Computed values

[MACE-MPA-0 (machine-learned potential)] γ-TiAl [P4/mmm]: softest optical mode frequency at q = 0 (negative if unstable) = 227.3 cm^-1
[SevenNet-l3i5 (machine-learned potential)] ZrGeO4 [#88], [100]–[001] shear strain: +6.75%: E_strain = 9.943 meV/atom, shear stress component = 4.306 GPa
[PET-MAD-S 1.6+D3(BJ) (machine-learned potential)] C7H7ClO4 [P-1], at 2 GPa: softest optical mode frequency at q = 0 (negative if unstable) = 54.44 cm^-1
[r²SCAN] Cs2Rb2TeSe [#15], Imma-type ordering: volume = 51 Å^3/atom
[MACE-MPA-0 (machine-learned potential)] HfGe2Si3N8 [#6]: Voigt–Reuss–Hill shear modulus = 57.10 GPa, VRH-averaged elastic modulus E = 154.2 GPa, Poisson's ratio ν_H in the Hill approximation = 0.350, polycrystalline longitudinal elastic wave velocity v_l = 7.006 km/s, aggregate shear-wave velocity V_S = 3.361 km/s, Debye characteristic temperature from elastic data = 488.7 K
[SevenNet-l3i5 (machine-learned potential)] La2LuSn2 [Immm]: softest optical mode frequency at q = 0 (negative if unstable) = 48.61 cm^-1
[MACE-MPA-0 (machine-learned potential)] Co3Au7 [#12]: B_0 = 133 GPa
[DFT-LDA] Hf4IrZn3 [#47]: calculated band-gap energy = 0.0 eV
[GGA-PBEsol] MnGeTe4 [#12] (remark: doubtful: it includes the strain energy of another functional's geometry): heat of formation = -0.1 eV/atom
[HSE] LuGeSi [#63]: heat of formation = -0.6 eV/atom
[r²SCAN] Au2CuAsO4 [P1]: theoretical density = 8.415 g cm⁻³, ⟨d_NN⟩ = 1.828 Å, a-axis lattice constant = 4.963 Å, b = 5.387 Å, c-axis length = 5.508 Å, mean radius of the first coordination shell around the gold site = 2.581 Å
[HSE] Rh3AgCu2Al2 [#47]: Debye characteristic temperature from elastic data = 410.9 K
[r²SCAN] KYSiSe2S2 [#4] (remark: doubtful): electron effective mass = 1.32 m_e
[GGA-PBEsol] Sc8BiSbTe6 [#42], under uniaxial strain of +2% in the [010] direction, other dimensions fixed: calculated band-gap energy = 0.0 eV
[EAM (force field)] Pd2Co3Pt2Ni [#119]: volume = 13 Å^3/atom
[GGA-PBEsol] Hf2NbWC4 [C2/m]: volume = 11 Å^3/atom